Simulation summary

With HSE12, we obtain for Li₂SnI₄ (space group P1) (P1 order with 62% unlike pairs) a computed band gap of 2.74 eV. Calculations on Ga3In2P2Sb3 (space group I-4m2) with CAM-B3LYP (remark: doubtful: differences from other cells or methods may come from unequal k-meshes, smearings or other settings) yield a computed band gap of 3.37 eV.